First-principles data

According to PW6B95-D3(BJ)//ωB97X-D3(BJ), the gas-phase reaction Ga(CH3)3 + HCl → Ga(CH3)2Cl + CH4 (remark: the same calculation in ωB97M-V missed its lab check on activation energies) has an enthalpy of the singlet transition state relative to the separated reactants at 298 K of 13.7 kJ/mol.
According to r2SCAN-D4//ωB97X-D3(BJ), the gas-phase silylation MoHCp(CO)3 + SiH4 → Mo(SiH3)Cp(CO)3 + H2 (remark: not checked against measurements; part of the path wasn't followed, so the barrier may be higher) has an enthalpy of the singlet transition state relative to the separated reactants at 298 K of 171.9 kJ/mol.
At the PBE0-D3(BJ) level, the gas-phase reaction ZnH(OH) → Zn + H2O (remark: not checked against measurements) shows a ΔH‡ (298 K), one step of 267.8 kJ/mol and a one-step activation entropy at 298 K and 1 bar of 16 J/(mol K).
According to PBE0-D3(BJ)//ωB97X-D3(BJ), the gas-phase ligand exchange MoO2I2 + Zn(C2H5)2 → MoO2(C2H5)I + Zn(C2H5)I (remark: not checked against measurements) has an enthalpy of the singlet transition state relative to the separated reactants at 298 K of -0.1 kJ/mol.
At the PBE0-D3(BJ) level, the gas-phase reaction TeH(NEt2) → Te + HNEt2 (remark: not checked against measurements; the products need a change of spin) shows a ΔH‡ (298 K), one step of 126.4 kJ/mol and a one-step activation entropy at 298 K and 1 bar of -5 J/(mol K).
According to r2SCAN-D4//PBE0-D3(BJ), the gas-phase reaction BiEt3 → BiHEt2 + C2H4 (remark: not checked against measurements) has a ΔH‡ (298 K), one step of 200.0 kJ/mol.
According to CCSD(T)//PBE0-D3(BJ), the gas-phase reaction Bi(NEtMe)3 → Bi(NHMe)(NEtMe)2 + C2H4 (remark: not checked against measurements) has a ΔH‡ (298 K), one step of 250.0 kJ/mol.
According to ωB97M-V//PBE0-D3(BJ), the gas-phase reaction RhCp(cod) + H2 → RhH(cod) + CpH (cod: 1,5-cyclooctadiene) (remark: not checked against measurements; the saddle lies below the separated products; oxidative addition wasn't searched) has an enthalpy of activation at 298 K (one step, relative to separated reactants) of 160.5 kJ/mol, a G_TS − ΣG(separated reactants) at 298 K and 1 bar, one step of 196 kJ/mol, a G_TS − ΣG(separated reactants) at 500 K and 1 bar, one step of 222 kJ/mol and a G_TS − ΣG(separated reactants) at 700 K and 1 bar, one step of 248 kJ/mol.
According to ωB97M-V//ωB97X-D3(BJ), the gas-phase reaction HfCpCl3 + Si(CH3)(OSiH3)3 → Hf(CH3)Cl3 + Si(OSiH3)3(cyclo[CHCHCHCHCH]) (second reactant: a molecular model of a methyl; surface modeled: a low-k organosilicate) (remark: not checked against measurements; another of the model's groups binds in the highest saddle, which may lie too low; part of the path wasn't followed, so the barrier may be higher) has an enthalpy of the singlet transition state relative to the separated reactants at 298 K of 223.9 kJ/mol.
At the ωB97M-V//PBE0-D3(BJ) level, the gas-phase reaction Co(MeCp)(chd) + NH3 → Co(NH2)(chd) + MeCpH (chd: 1,3-cyclohexadiene) (remark: not checked against measurements; unsure, as CCSD(T) disagrees; spin-contaminated; the products need a change of spin; the barrier from the reactants' complex may be much higher) shows an enthalpy of activation at 298 K (one step, relative to separated reactants) of 190.3 kJ/mol, a G_TS − ΣG(separated reactants) at 298 K and 1 bar, one step of 230 kJ/mol, a G_TS − ΣG(separated reactants) at 500 K and 1 bar, one step of 258 kJ/mol and a G_TS − ΣG(separated reactants) at 700 K and 1 bar, one step of 286 kJ/mol.
According to PBE0-D3(BJ)//ωB97X-D3(BJ), the gas-phase reaction PtCl2(CO)2 + HI → PtClI(CO)2 + HCl (remark: the same calculation in ωB97M-V missed its lab check on activation energies) has an enthalpy of the singlet transition state relative to the separated reactants at 298 K of 36.8 kJ/mol.
According to ωB97M-V//ωB97X-D3(BJ), the gas-phase reaction CH3CH2OH + cyclo[OSiH2OSiH2] → CH3CH2OSiH2OSiH2OH (second reactant: a molecular model of a siloxane ring of two Si; surface modeled: silica) (remark: not checked against measurements) has an enthalpy of the singlet transition state relative to the separated reactants at 298 K of 19.7 kJ/mol.
At the CCSD(T)//PBE0-D3(BJ) level, the gas-phase reaction GaEtCl2 → GaHCl2 + C2H4 (remark: the same calculation in ωB97M-V missed its lab check) shows a ΔH‡ (298 K), one step of 197.2 kJ/mol.
According to rev-vdW-DF2//PBE0-D3(BJ), the gas-phase reaction Al(N(CH3)2)2(hfac) → Al(CH3NCH2)(hfac) + HN(CH3)2 (hfac: hexafluoroacetylacetonate) (remark: the same calculation in ωB97M-V missed its lab check on main-group barriers; the saddle lies below the separated products) has an enthalpy of activation at 298 K for a single step of 200.5 kJ/mol.
At the ωB97M-V//PBE0-D3(BJ) level, the gas-phase reaction GeH4 + H2O → GeH3(OH) + H2 (remark: not checked against measurements; the barrier from the reactants' complex may be much higher) shows an enthalpy of activation at 298 K (one step, relative to separated reactants) of 195.8 kJ/mol, a G_TS − ΣG(separated reactants) at 298 K and 1 bar, one step of 231 kJ/mol, a G_TS − ΣG(separated reactants) at 500 K and 1 bar, one step of 255 kJ/mol and a G_TS − ΣG(separated reactants) at 700 K and 1 bar, one step of 278 kJ/mol.
According to ωB97M(2)//PBE0-D3(BJ), the gas-phase reaction Si(NEt2)4 + HF → SiF(NEt2)3 + HNEt2 (remark: not checked against measurements; the barrier from the reactants' complex may be much higher) has an enthalpy of activation at 298 K (one step, relative to separated reactants) of 43.3 kJ/mol.
According to PBE0-D3(BJ), the gas-phase reaction Y(MeCp)3 + H2O → Y(MeCp)2(OH) + MeCpH (remark: not checked against measurements; the saddle lies below the separated products; the barrier from the reactants' complex may be much higher) has an enthalpy of activation at 298 K (one step, relative to separated reactants) of 1.3 kJ/mol and a ΔS‡ (298 K, 1 bar), one step, relative to separated reactants of -137 J/(mol K).
According to ωB97M(2)//PBE0-D3(BJ), the gas-phase reaction ZrEt4 + H2O → ZrEt3(OH) + C2H6 (remark: not checked against measurements; the reactants first form a complex; the barrier from the reactants' complex may be much higher) has an enthalpy of activation at 298 K (one step, relative to separated reactants) of -25.2 kJ/mol.
At the ωB97M(2)//PBE0-D3(BJ) level, the gas-phase reaction IrCl(CO)2 + H2 → IrH(CO)2 + HCl (remark: not checked against measurements; the saddle lies below the separated products; oxidative addition wasn't searched) shows an enthalpy of activation at 298 K (one step, relative to separated reactants) of 35.7 kJ/mol.
According to ωB97M-V//PBE0-D3(BJ), the gas-phase reaction Cu(OMe) → CuH + HCHO (remark: not checked against measurements) has a ΔH‡ (298 K), one step of 104.0 kJ/mol, a one-step Gibbs energy of the transition state relative to the reactants at 298 K and 1 bar of 107 kJ/mol, a one-step Gibbs energy of the transition state relative to the reactants at 500 K and 1 bar of 108 kJ/mol and a one-step Gibbs energy of the transition state relative to the reactants at 700 K and 1 bar of 110 kJ/mol.
At the ωB97M-V//ωB97X-D3(BJ) level, the gas-phase oxidative addition RhCp + CH3CH2I → Rh(C2H5)CpI (remark: this method missed its lab check on activation energies; backside and radical paths weren't searched) shows a ΔH‡(298 K) relative to separated reactants on the triplet surface of -41.4 kJ/mol.
At the PBE0-D3(BJ)//ωB97X-D3(BJ) level, the gas-phase protolysis Ru(CH3)Cp(CO)2 + HI → RuCpI(CO)2 + CH4 (remark: the same calculation in ωB97M-V missed its lab check on activation energies) shows an enthalpy of the singlet transition state relative to the separated reactants at 298 K of 55.8 kJ/mol.
According to ωB97M-V//PBE0-D3(BJ), the gas-phase reaction Si(NMe2)3(NiPr2) → SiH(NMe2)3 + iPrN=CMe2 (remark: not checked against measurements) has a ΔH‡ (298 K), one step of 309.9 kJ/mol, a one-step Gibbs energy of the transition state relative to the reactants at 298 K and 1 bar of 314 kJ/mol, a one-step Gibbs energy of the transition state relative to the reactants at 500 K and 1 bar of 316 kJ/mol and a one-step Gibbs energy of the transition state relative to the reactants at 700 K and 1 bar of 318 kJ/mol.
According to ωB97M-V//PBE0-D3(BJ), the gas-phase reaction Al(C2H5)2(CH3O) → AlH(C2H5)(CH3O) + C2H4 (remark: this method missed its lab check on main-group barriers) has an enthalpy of activation at 298 K for a single step of 150.3 kJ/mol.
At the ωB97M(2)//PBE0-D3(BJ) level, the gas-phase reaction Hf(NMe2)3(NEtMe) → Hf(NHMe)(NMe2)3 + C2H4 (remark: not checked against measurements) shows a ΔH‡ (298 K), one step of 278.2 kJ/mol.
At the r2SCAN-D4//ωB97X-D3(BJ) level, the gas-phase ligand-exchange reaction SiH(CH3)3 + Si2H6 → SiH2(CH3)2 + CH3SiH2SiH3 (remark: not checked against measurements) shows an enthalpy of the singlet transition state relative to the separated reactants at 298 K of 279.4 kJ/mol.
According to ωB97M(2)//ωB97M-V, the gas-phase reaction Ag(OtBu) → Ag(OH) + Me2C=CH2 (remark: not checked against measurements; the program warned about an electronic state) has a ΔH‡ (298 K), one step of 223.4 kJ/mol.
At the PBE0-D3(BJ) level, the gas-phase reaction Ta(OMe)5 + H2O → Ta(OH)(OMe)4 + MeOH (remark: not checked against measurements; the saddle lies below the separated products; the reactants first form a complex; the barrier from the reactants' complex may be much higher) shows an enthalpy of activation at 298 K (one step, relative to separated reactants) of -22.1 kJ/mol and a ΔS‡ (298 K, 1 bar), one step, relative to separated reactants of -166 J/(mol K).
At the ωB97M-V//PBE0-D3(BJ) level, the gas-phase reaction ZnHF → Zn + HF (remark: not checked against measurements) shows a ΔH‡ (298 K), one step of 281.7 kJ/mol, a one-step Gibbs energy of the transition state relative to the reactants at 298 K and 1 bar of 276 kJ/mol, a one-step Gibbs energy of the transition state relative to the reactants at 500 K and 1 bar of 273 kJ/mol and a one-step Gibbs energy of the transition state relative to the reactants at 700 K and 1 bar of 270 kJ/mol.
According to CCSD(T)//PBE0-D3(BJ), the gas-phase reaction SiH4 → SiH2 + H2 (remark: the same calculation in ωB97M-V missed its lab check) has a ΔH‡ (298 K), one step of 238.6 kJ/mol.
According to ωB97M-V//ωB97X-D3(BJ), the gas-phase reaction HfCpCl3 + SiH(OSiH3)3 → Hf(Si(OSiH3)3)Cl3 + CpH (second reactant: a molecular model of a hydride; surface modeled: silica) (remark: not checked against measurements; the saddle lies below the separated products; another of the model's groups binds in the highest saddle, which may lie too low) has an enthalpy of the singlet transition state relative to the separated reactants at 298 K of 227.7 kJ/mol.
At the r2SCAN-D4//PBE0-D3(BJ) level, the gas-phase reaction Si(CH3)3(N(C(CH3)(NCH3))(CH3)) → HMe-amd + Si(CH2)(CH3)2 (HMe-amd: N,N'-dimethylacetamidine) (remark: the same calculation in ωB97M-V missed its lab check on main-group barriers; the saddle lies below the separated products) shows an enthalpy of activation at 298 K for a single step of 257.8 kJ/mol.